DFT results

At the PET-OMAD-S+D3(BJ) (machine-learned potential) level, W₄S₄Se₃Te (Pm) shows a volume of 18 Å^3/atom.
According to r²SCAN, BaSrO4 (P4/mmm) (1 + 1 superlattice) has a D_calc of 5.201 g/cm^3, a nearest-neighbor distance averaged over all atoms of 1.870 Å, a lattice constant a of 3.693 Å, a cell length c of 6.765 Å, an average bond length from Ba to its 10 closest atoms of 2.700 Å and an average bond length from Sr to its 10 closest atoms of 2.699 Å.
According to PET-MAD-S 1.6 (machine-learned potential), Ga₂Al₂As₃Sb (C2) has a VRH shear modulus G of 36.96 GPa and a Young's modulus (Voigt–Reuss–Hill average) of 92.66 GPa.
At the r²SCAN+rVV10 level, a free-standing 2D crystal of SnBiSbTe₄ (remark: doubtful: it includes the strain energy of another functional's geometry) shows an E_form of -0.2 eV/atom.